C5H3N3OS (C2/c) was studied in r2SCAN + spin-orbit coupling, where its spin-orbit-induced spin splitting in the valence band equals 0.00 meV, its VB spin-splitting coefficient α equals 0.00 eV Å, its conduction-electron spin splitting equals 0.00 meV and its CB spin-splitting coefficient α equals 0.00 eV Å.
Within r2SCAN + spin-orbit coupling, Rb2PBr5 (I4mm) is found to have a spin-orbit-induced spin splitting in the valence band of 11 meV, a VB spin-splitting coefficient α of 0.15 eV Å and a conduction-electron spin splitting of 0.00 meV.
Within r2SCAN + spin-orbit coupling, AcLa2Rb3Te6 (C2/m) is found to have a spin-orbit-induced spin splitting in the valence band of 0.00 meV, a VB spin-splitting coefficient α of 0.00 eV Å, a conduction-electron spin splitting of 0.00 meV and a CB spin-splitting coefficient α of 0.00 eV Å.
Within r2SCAN + spin-orbit coupling, C15H13ClO4 (P-1) is found to have a spin-orbit-induced spin splitting in the valence band of 0.00 meV, a VB spin-splitting coefficient α of 0.00 eV Å, a conduction-electron spin splitting of 0.00 meV and a CB spin-splitting coefficient α of 0.00 eV Å.